| formula | symmetry | system | method | remark | result | experiment |
|---|---|---|---|---|---|---|
| zircon-type ZrSiO4 | - | - | r2SCAN meta-GGA | - | calculated largest gap near EF 5.226 eV; calculated energy gap between occupied and unoccupied states 5.226 eV | band gap 6.5 eV (body-centred tetragonal, approximate) |
| CoGeO3 (cobalt metagermanate) | C2/c | neutral vacancy on the O sublattice (site 2 of 3), 40-site supercell | DFT (PBEsol) | doubtful | calculated largest gap near EF 0.218 eV | - |
| MgRuCoGe | F-43m | - | SevenNet-l3i5 (machine-learned potential) | - | longitudinal acoustic velocity (polycrystalline average) 5.450 km s⁻¹; polycrystalline transverse sound velocity 2.284 km s⁻¹; θD from the mean sound velocity 324.2 K | - |
| ZnAs2 | P21/c | Pb substituting for Zn (site 2 of 2), 1 in 8 | DFT (PBEsol) | - | substitution energy E_sub 1.5 eV | - |